Within r²SCAN+SOC, tetragonal CaFePN(100) surface (P4/nmm) (film 3.6 angstroms in thickness) (remark: doubtful) is found to have a work function of 3.47 eV.